compound & case & theory & remark & result \\
\hline
Al_Si in NiSi₂(111) (Si termination, depth 1.4 Å) & - & rev-vdW-DF2 & this method missed its lab check on pure metals & formation energy of substitutional Al on the Si site (referenced to the elemental solids) -0.51 eV; segregation energy relative to the equivalent site 4.6 Å below the surface (negative if this site is favored) 0.28 eV \\
HF* dissociation to F* and H* on the N/Ti-terminated TiN(100) surface & - & rev-vdW-DF2 & this method missed its lab check; no saddle, as the path falls straight to the products; a reactant or product has no intact minimum & maximum energy along the proposed reaction path, relative to the gas-phase reactant -0.57 eV \\
the gas-phase dissociation InHMeCl⁻ → InMeCl + H⁻ & - & ωB97M-V//ωB97X-D3(BJ) & not checked against measurements & 0 K dissociation energy 3.09 eV \\
gas-phase reaction AlCl2(OiPr) → AlHCl2 + Me2CO & - & CCSD(T)//PBE0-D3(BJ) & not checked against measurements & 298 K reaction enthalpy 180.9 kJ mol⁻¹ \\
isolated system of one neutral phosphorus atom and one neutral krypton atom & lowest electronic state found, head-on collision, vs. center-of-mass energy & scalar-relativistic LDA & not checked against measurements & apsis of the collision at 1000 eV 0.516 Å; apsis of the collision at 3000 eV 0.3389 Å \\
ring-C6 adsorbed on Si-terminated NbSi2(10-12) & ring-C6: a ring of bare carbon atoms & rev-vdW-DF2 & the surface itself rearranges & q_Bader(ads) -3.86 e; Δφ on adsorption at 1.53 nm² per adsorbate -0.12 eV; top harmonic vibrational frequency of the adsorbed species 1256 1/cm \\
unsupported (-201) thin film of β-phase (C2/m) Ga₂O₃ with a thickness of 6 cation layers & hkl for a 12.2 × 3.0 × 5.8 Å cell, 2×1 in-plane cell, +2 NH₃ per face per 45 Å² & one-shot HSE06 on r2SCAN+rVV10 orbitals and geometries & not checked against measurements; sensitive to the arrangement of H & ionization energy shift with respect to the bare film (referenced to the bulk band edge, average of both faces) -3.71 eV \\
interstitial H near the SiO₂/Si(111) interface & 9.0 Å from interface 2 into the Si, q = +1: bonded to 2 Si, q = -1: bonded to 1 Si & r2SCAN & one site in one model; a metastable level in HSE06; the same calculation in HSE06 missed its lab check & trap energy E_T − E_V for the +1/0 transition, referenced to the Si valence band 0.65 eV; trap energy E_T − E_V for the 0/-1 transition, referenced to the Si valence band 0.52 eV \\